DFT results

Compound & Symmetry & Case & Functional & Remark & Result & measured \\
\hline
Cd₃PbS₂Se₂ & Pm, monoclinic & fixed Cd₃HgS₂Se₂ cell & DFT-PBE & - & calculated E_g 0.72 eV & - \\
Hg₆S₅Se & P4̄m2, tetragonal & - & DFT-PBE & - & calculated E_g 0.00 eV & - \\
Li7TaO6 & R3 & -0.75% uniaxial strain along [1-100] & HSE06@PBE & - & calculated lowest direct bandgap 6.631 eV & - \\
PtVCSn & P3m1, trigonal & at p = 12 GPa & RPBE & - & DOS within ~0.2 eV of E_F 0.598 states/eV per atom & - \\
ordered AlP₀.₂As₀.₆Sb₀.₂ & Cm, monoclinic & - & PBE+D3(BJ) & - & formation energy from the elements -0.38 eV atom⁻¹ & - \\
ordered In₀.₇₅Ga₀.₂₅N & P3m1, trigonal & (101̄0)-plane biaxial strain: +3.6% & vdW-DF-cx & - & volume per atom 15.5 Å^3/atom & - \\
selenium & R3̄m, rhombohedral & at p = 1 GPa & DFT-r2SCAN & doubtful: it includes the strain energy of another functional's geometry & enthalpy relative to the P3221 phase 180.2 meV atom⁻¹ & - \\
Ta₄WTi₂C₇ & Cm, monoclinic & - & DFT-r2SCAN & doubtful: the average over energy may be far from the value at the Fermi level itself, and can even change the other way & DOS within ~0.4 eV of E_F 0.297 states/eV per atom & - \\
platinum silicide & P2₁3, cubic & - & rSCAN & - & calculated E_g 0.00 eV & PtSi (B31, Pnma): band gap = 0 eV (a metal, no gap) \\
Cr5Te8 & P-3m1 & at 2 GPa & DFT-PBE & - & DOS within ~0.4 eV of E_F 0.452 states/eV per atom; spin polarisation near the Fermi level 59.52 %; highest spin magnetic moment among all atomic sites 2.957 μB & - \\
ordered Zr₀.₅Ti₀.₅TaSi₂ & Pmm2, orthorhombic & uniaxial [010] strain of +1.5% & MACE-MPA-0 (machine-learned potential) & - & volume per atom 16.0 Å^3/atom & - \\
CoPt2Ni2Si4 & P3m1 & - & DFT-PBE & - & a 3.941 Å; c-axis length 9.623 Å; volumetric mass density 8.709 g/cm^3; mean nearest-neighbour (NN) spacing 2.310 Å & - \\
ordered Cs₀.₅Rb₀.₅I & P3̄m1, trigonal & - & DFT-PBEsol & - & electron effective mass m* 0.33 m_0 & - \\
TaTiC & P3m1 & - & DFT-r2SCAN & - & calculated E_g 0.00 eV & - \\
ordered Sc₀.₅Al₀.₅N & C2/m, monoclinic & - & DFT-PBEsol & - & a 10.03 Å; b-axis length 3.024 Å; c-axis length 5.265 Å; volumetric mass density 4.212 g/cm^3; mean nearest-neighbour (NN) spacing 2.094 Å; conventional-cell β 99.47 ° & - \\
Ba3Ga3Si2NbO14 & P321 & - & HSE06@PBE & - & calculated lowest direct bandgap 5.690 eV & - \\
Ca₄Fe₃C₅ & C2/m, monoclinic & - & DFT-PBE & - & a 11.30 Å; b-axis length 3.681 Å; c-axis length 9.980 Å; conventional-cell β 111.9 ° & - \\
PtFeCo₃Ni₃ & P4mm, tetragonal & (001)-plane biaxial strain: -0.5% & EAM (force field) & - & volume per atom 11.3 Å^3/atom & - \\
Bi₂FeAlO₆ & P4/mmm, tetragonal & at p = 8 GPa & PBEsol+U & doubtful & highest spin magnetic moment among all atomic sites 4.317 μB & - \\
CuPt₂FeO₄ & C2/m, monoclinic & - & PET-OMat-S (machine-learned potential) & doubtful: it relaxed to a cell whose proportions differ from the given one's by over 8% & bulk modulus K 152 GPa & - \\
TiNbCo₄ & R3̄m, rhombohedral & - & PET-OMat-S (machine-learned potential) & - & lowest zone-center optical phonon frequency (negative if imaginary) 38.76 cm^-1 & - \\
ordered Ga₀.₆Al₀.₄P & R3m, rhombohedral & - & GFN1-xTB (tight binding) & - & volume per atom 22.0 Å^3/atom & - \\
ScInN2 & P4/mmm & - & DFT-PBEsol & - & c33 310.7 GPa; c44 129.1 GPa; Poisson's ratio ν_H in the Hill approximation 0.242; polycrystalline longitudinal sound velocity 7.377 km/s; polycrystalline shear wave velocity 4.301 km/s; θ_D from elastic constants 621.5 K & - \\
CsCl-type CsBr & Pm-3m & +2.4% biaxial strain in the (110) plane & DFT-PBEsol & - & ε_s 8.8 & unstrained CsBr (CsCl type, Pm-3m): static permittivity = 6.51 \\